First-principles data

Within GGA-PBE, the point defect Al_Si in WGeSi (C2/m) (1 in every 12 substituted) is found to have a density of states within about 0.4 eV of the Fermi level of 0.204 states/eV per atom. Within GGA-PBEsol, the point defect S_O in Zr₃O (P6₃22) (1 in every 6 substituted) is found to have a density of states within about 0.4 eV of the Fermi level of 0.693 states/eV per atom. HfTeSe (P3m1) was studied in LDA+SOC, where its density of states within about 0.4 eV of the Fermi level equals 0.254 states/eV per atom. Within AM05, NiPd₃AgCuIn₂ (Pm) is found to have a density of states within about 0.4 eV of the Fermi level of 0.445 states/eV per atom. Within r²SCAN, the point defect Si_Al in CoAl (cobalt aluminide) (P2₁3) (12.5% Si doping) is found to have a density of states within about 0.4 eV of the Fermi level of 0.736 states/eV per atom. Within GGA-PBE, RuCu2Al6 (P-3m1) is found to have a density of states within about 0.4 eV of the Fermi level of 0.382 states/eV per atom. The neutral point defect Te_Ti in ZrTi₂SnTe₈ (P2/m) (24 atoms per supercell) was studied in r2SCAN+rVV10, where its density of states within about 0.4 eV of the Fermi level equals 0.436 states/eV per atom. Within GGA-PBEsol, Sr₂AsH (P4/mmm) (-1% biaxial strain in the (001) plane, indexed on the ordered cell) is found to have a density of states within about 0.4 eV of the Fermi level of 0.028 states/eV per atom.